First-principles data

crystal  space group  system  method  result  measured
Ni-Be compound NiBe2  Fd-3m  -  r²SCAN  calculated band-gap energy 0.00 eV  -
Pb4TiGe3O12  R3m  -  DD-r2SCANH with spin-orbit coupling  calculated band-gap energy 2.36 eV  -
Tm2HfN3 (thulium hafnium nitride)  Immm  -  r²SCAN  formation energy per atom -2.09 eV atom⁻¹  -
Ti-Nb compound TiNb3  P2/m  -  r²SCAN  calculated density 7.63 g/cc; ΔE vs. competing phases 21 meV atom⁻¹; atomisation energy per atom 5.98 eV atom⁻¹; density of states at the Fermi energy 1.42 per eV per atom  -
Ti3O4  Pnma  -  r²SCAN  formation energy per atom -3.07 eV atom⁻¹  -
Ba2TaO4 (barium tantalum oxide)  I4/mmm  -  HSE06  formation energy per atom -2.84 eV atom⁻¹  -
Ca6Ta7N14 (calcium tantalum nitride)  P-1  -  r²SCAN  magnetic moment 0.00 μ_B/atom  -
(10-15) Lu3B3N surface  P-3m1  -  r²SCAN  γ_surf 1.72 J/m²  -
paratellurite (TeO2)  -  (100) surface  r²SCAN  γ_surf 0.46 J/m²  -
CaSnN2 (calcium tin nitride)  R-3m  -  r²SCAN  mean linear thermal expansion coefficient at room temperature within the full quasi-harmonic approximation (r2SCAN) 9.2 ppm/°C; proportion of the positive part of the thermal expansion coefficient α at room temperature cancelled by phonons with Grüneisen parameter γ < 0, from the r2SCAN functional 0.00 %; r2SCAN lattice thermal conductivity to linear CTE ratio κL/α at room temperature 1.86 MW/m  -
Ca3YO4  C2/m  (100) surface  r²SCAN  electron work function 3.58 eV  -
MgMnF6 (magnesium manganese fluoride)  R-3  -  r2SCAN+U  calculated band-gap energy 3.56 eV  -
(331) AcOF surface  F-43m  -  r²SCAN  γ_surf 0.81 J/m²  -
YInS2 (yttrium indium sulfide)  R-3m  -  r2SCAN+rVV10  shear modulus 27 GPa; E-modulus 69 GPa  -
Ta7Sb  F4132  -  r²SCAN  magnetic moment 0.00 μ_B/atom  -
CuTaO3 (copper tantalum oxide)  C2/m  -  r2SCAN+U  magnetic moment 0.00 μ_B/atom  -
Al2SnTe (aluminum tin telluride)  I-42d  (211) surface  r²SCAN  γ_surf 0.59 J/m²  -
(100) Cs2Bi2V2MoO12 surface  Cc  -  r²SCAN  γ_surf 0.31 J/m²  -
CaSiN2  Pna21  -  r²SCAN  shear modulus 71 GPa; E-modulus 183 GPa  -
Ba2ZnSe3  Pnma  temperature: 300, bands: hse06, carriers: holes, doping: 19  perturbation theory (r2SCAN)  AMSET input high-frequency relative permittivity 5.6  -
BiIn2S4 (bismuth indium sulfide)  P4/nnc  -  r2SCAN, of the electrons alone, at long wavelengths  linear birefringence 0.005; optical refractive index 2.492  -
delafossite CuCoO2  R-3m  temperature: 300, mass of: Co, mass: 27.0  Boltzmann equation in r2SCAN+U, with Co's mass set to 27  off-diagonal fraction of the phonon thermal conductivity at room temperature in an r2SCAN+U BTE calculation with the mass of one atomic species changed 0.10 %; relative contribution of four-phonon processes to the scattering of heat-carrying modes at room temperature, from the r²SCAN+U Boltzmann transport equation with the atomic mass of one element modified 12.5 %; phonon MFP at 50% κL accumulation at room temperature from the r2SCAN+U BTE with the atomic mass of one element modified 122.4 nm; a-axis lattice thermal conductivity at room temperature (BTE, r2SCAN+U, atomic mass of one element modified) 121.88 W/m·K; lattice thermal conductivity along the b axis at room temperature (BTE, r2SCAN+U) with the atomic mass of one element modified 121.88 W/m·K; c-axis lattice thermal conductivity at room temperature from the Boltzmann transport equation in r2SCAN+U with the atomic mass of one element modified 86.55 W/m·K  -
Sn3S4 (tin sulfide)  C2/m  -  AMSET without the carriers' screening of phonons (r2SCAN's bands fitted to HSE06's, with spin-orbit coupling)  ratio of POP to total scattering rate for holes in the pristine crystal at room temperature 98 %; ratio of the maximum p-type power factor along the best axis to the worst-axis power factor at the same carrier concentration (AMSET, 300 K) 5.1; (S²σ)_max for hole doping along the highest-PF axis (AMSET, T = 300 K) 7.5 μW/(cm K²); electrical conductivity σ computed with AMSET for 10¹⁹ cm⁻³ hole doping at room temperature 89 S/cm; AMSET-calculated mobility at room temperature for a hole concentration of 10¹⁹ cm⁻³ 56 cm²/(V s)  -
KAlO2  Pna21  -  r2SCAN+rVV10  formation energy per atom -2.84 eV atom⁻¹  KAlO2 (Pbca): formation enthalpy -1141 kJ/mol, or -2.956 eV/atom (298 K)
Ni-Rh-Pt compound Ni2Rh2Pt  I4/mmm  -  r²SCAN  largest atom-resolved magnetic moment 0.94 μB; Js 0.00 T; unsigned degree of spin polarisation at EF 0.00 %; ferromagnetic stabilization energy relative to the lowest competing magnetic order -4.5 meV per magnetic atom  -
WMoB4 (tungsten molybdenum boride)  Pmmn  -  r²SCAN  cell volume per atom 9.5 Å^3/atom  -
ZnS (zinc sulfide)  P63mc  temperature: 300  Boltzmann equation in PET-MAD, on a structure that the potential relaxed and DFT didn't  mean lattice thermal conductivity κL at room temperature (BTE, machine learning potential) 41.93 W/m·K; largest eigenvalue of the κl tensor at room temperature (MLIP + BTE) 42.37 W/m·K; smallest eigenvalue of κ_lat (ML potential, phonon BTE, T = 300 K) 41.71 W/m·K; κL anisotropy (max/min) at room temperature from the phonon BTE with an ML potential 1.02; average isotopically pure lattice thermal conductivity at room temperature (BTE, machine-learning potential) 46.58 W/m·K; average fractional linewidth Γ/ω at room temperature from the phonon BTE with an ML potential 1.83 %  ZnS (phase not stated): thermal conductivity 0.26 W/(cm K) (300 K)
VW2Si6 (vanadium tungsten silicide)  I4/mmm  -  r2SCAN, with independent particles  film extinction coefficient at 365 nm 2.12; Re(ñ) of the film at 365 nm 4.52  -
Nb2W2AlC3 (niobium tungsten aluminum carbide)  P63/mmc  (10-12) surface  r²SCAN  electron work function 3.93 eV  -
alpha-MnS  Fm-3m  -  r2SCAN+rVV10  shear modulus 49 GPa; E-modulus 124 GPa  -
Ti5ON4  P63/mmc  -  r²SCAN  cell volume per atom 9.6 Å^3/atom  -
TiV2B4  Immm  -  r²SCAN  calculated density 5.22 g/cc; ΔE vs. competing phases 22 meV atom⁻¹; atomisation energy per atom 6.52 eV atom⁻¹; density of states at the Fermi energy 0.17 per eV per atom  -